crystal & space group & case & theory & remark & result \\
\hline
rutile germanium dioxide & - & point defect Pt_Ge & r2SCAN with HSE06 band edges & a charge may not be stable; a further charge may be stable & highest thermodynamically stable charge state 2 e \\
amorphous indium-zinc oxide (1:3 In:Zn) & - & O atom (bonded to 4 Zn; 2.41 Å from the defect) at interstitial H (charge +1; as a hydroxyl; nearest metals Zn at 2.4 Å, Zn at 2.4 Å, Zn at 2.6 Å, Zn at 2.6 Å and In at 2.6 Å) & r2SCAN meta-GGA & not checked against measurements; a learned potential made the glass; without the cell's charged background, about 0.2 eV higher per unit of positive charge; with the core hole its sign may differ & initial-state O 1s core-level binding energy shift relative to the O average in the defect-free film -0.09 eV; initial-state chemical shift of the O 1s XPS binding energy from the same atom's defect-free value -0.05 eV \\
an O vacancy near the interface of SiO2 on the polar faces of Al0.25Ga0.75N & - & 3.6 Å into the amorphous SiO2 from interface 1, the metal face, (0001), of Al0.25Ga0.75N against SiO2, at a site bonded to 2 Si & r2SCAN meta-GGA & one site in one model; shallow levels aren't counted & preferred charge state in the p-type limit (Fermi level at the Al0.25Ga0.75N VBM) 2 e; charge state with the lowest formation energy for E_F at the CBM of Al0.25Ga0.75N 0.00 e \\
rock-salt MgO with 2 Al for Mg and 2 N for O in 16 formula units & - & lowest arrangement found, stress-free, space group Fmmm & HSE06 on r2SCAN+rVV10 geometries & not checked against measurements & calculated band gap E_g 5.27 eV \\
*RhH(PF3)4 → *Rh(PF3)4 + *H on CO*-precovered Rh(111), 5.7 CO* nm⁻² & - & slab cell with a surface area of 1.57 nm² & harmonic transition-state theory on r2SCAN+rVV10//rev-vdW-DF2 & the same calculation in rev-vdW-DF2 missed its lab check on clean surfaces' barriers; the slab's lower magnetic state isn't used; may be too fast, as any rise to the separated fragments isn't counted & log10(k_1/s⁻¹), forward step, T = 200 °C 11.0; log10(k_1/s⁻¹), forward step, T = 300 °C 11.4; log10(k_1/s⁻¹), forward step, T = 400 °C 11.6 \\
titanium aluminide & P4/mmm, no. 123 & diffusion of interstitial helium, at the highest-energy saddle point for 3D diffusion, He coordinated by 1 Ti and 2 Al & r2SCAN meta-GGA & run without spin, though r2SCAN would give the crystal moments & lower local-mode energy ħω_⊥ of helium transverse to the path (frozen host) 61 meV; higher vibrational energy ħω of He perpendicular to the migration path (host atoms fixed) 114 meV \\
tantalum & Im-3m, no. 229 & randomly distributed Cu_Ta substitutional defects, 3.0 defects per 100 lattice sites & LDA on PBEsol geometries & - & density of states at the Fermi level 1.2 states/(eV atom) \\
a-In–Ga–Zn–O with cation ratio In:Ga:Zn = 10:1:1 & - & In atom (with a share of the trapped electrons; neighbours O at 2.06, 2.16, 2.18 and 2.43 Å; nearest metal In at 2.85 Å; 2.09 Å from the defect) at an O vacancy holding one H (charge -1; as H on metal; the missing O was bonded to 3 In and 1 Zn; nearest metals In at 2.1 Å, In at 2.1 Å, Zn at 2.2 Å, In at 2.6 Å and Zn at 3.7 Å) & r2SCAN meta-GGA & such values missed their lab check, which had only other elements; a learned potential made the glass; it may ionize in a larger cell; metals trap two of the electrons, and in HSE06 such forms are almost never as stable as charge +1 & quadrupole coupling constant C_Q of ¹¹⁵In -224 MHz; quadrupolar asymmetry 0.54 \\
interstitial hydrogen near the interface between nitrided SiO2 and 4H-SiC(11-20) & - & depth of 2.3 Å in amorphous SiO2 from interface 1, 1 N neighbor(s) in charge state +1, 1 Si neighbor(s) in charge state -1 & TASK & one site in one model; shallow levels aren't counted; its depth differs with its charge & equilibrium defect charge at E_F − E_V = 0, referenced to the 4H-SiC valence band 1 e; equilibrium defect charge with E_F aligned to the bottom of the conduction band of 4H-SiC -1 e \\
SiMe3Cl adsorbed on fluorinated anatase TiO2(001), with 4.7 terminal F per nm² & - & molecular adsorption, coverage 0.78 nm⁻² & rev-vdW-DF2//r2SCAN+rVV10 & not checked against measurements; the real surface's reconstruction is left out; at best metastable, as a reacted form is lower in r2SCAN+rVV10 & electronic adsorption energy ΔE_ads, exothermic negative -0.40 eV \\
4H-silicon carbide & - & O_i-Ga_Si associate, lowest formation energy configuration for each q & r2SCAN meta-GGA & not checked against measurements & V_rel (q = 0) 14.5 Å^3; formation energy sensitivity to equibiaxial tensile strain in the (001) plane for the defect with charge 0, ∂E_form/∂ε -310 meV/%; strain derivative of the defect formation energy for uniaxial stress along [100] (tensile strain positive), charge state 0, minimum over defect orientations -150 meV/%; strain derivative of the defect formation energy for uniaxial stress along [100] (tensile strain positive), charge state 0, maximum over defect orientations -73 meV/% \\
single P atom adsorbed on monolayer 1T-HfS2 & - & - & GGA-PBEsol & not checked against measurements & E_ads (vs. isolated atom, negative = bound) -1.678 eV \\
the reaction RuCp2* → Ru(cyclo[CCHCHCHCH])(Cp)* + H* on Al-terminated RuAl(100) precovered with 16.1 H per nm² & - & 1.61 nm² cell & rev-vdW-DF2 & the barrier may be too high, as the path starts above the reactants' lowest state; the barrier may be too low, as DFT didn't follow the whole path & d_TS(C-H), breaking bond 1.71 Å; magnitude of the imaginary frequency at the transition state in the rigid-slab approximation 316 cm^-1; net QTAIM charge on the adsorbate in the transition state 0.00 e; ΔE_ZPE‡ for the forward reaction -0.12 eV \\
amorphous Ga-Zn oxide (Ga:Zn = 2:1) & - & O atom (neighbours Ga at 1.86 Å (which has 4 O), Ga at 1.87 Å (4 O), Zn at 1.98 Å (4 O); 2.4 Å from the defect) at an O vacancy (charge +2; the missing O was bonded to 2 Ga and 1 Zn; nearest metals Zn at 1.7 Å, Ga at 2.2 Å, Ga at 2.6 Å, Ga at 3.1 Å and Zn at 3.1 Å), 1 eV broadening, energy scale calibrated to ZnO's measured peak & r2SCAN with half a core hole & such values missed their lab check; a learned potential made the glass; includes a lasting rearrangement of the glass & oxygen K-edge photoabsorption onset (defined by σ reaching 0.25 Mb) 532.94 eV; centre of gravity of the oxygen K-edge X-ray absorption spectrum over 528–548 eV 538.84 eV; O K-edge absorption peak energy (single peak) 535.5 eV \\
reaction MoCp2Cl2* + H* → MoCpCl2* + CpH* on Mo(110) & - & - & optB88-vdW//rev-vdW-DF2 & this method puts whole depositions too far uphill & ΔE_r (each adsorbed species calculated separately) -2.25 eV \\
Al(CH3)3 adsorbed on Al-terminated Al3Ti(110) precovered with 8.6 Br per nm² & - & slab cell with a surface area of 1.4 nm² & RPBE//rev-vdW-DF2 & the same calculation in rev-vdW-DF2 missed its lab check on clean surfaces; the surface itself rearranges; the layer rearranges into a lower form than its reference; an adsorbed state may be short-lived; it may split as it lands; the layer has a lower arrangement that the search missed; may include a further rebuilding of the surface; it binds differently on the clean surface & adsorption energy penalty vs. the clean surface (positive = weaker binding) 0.22 eV \\